Calculated properties

## LiHg2BSe4 (I-4, no. 82), -1.5% (001) biaxial strain
GGA-PBEsol results
remark: doubtful
static dielectric constant: 16.4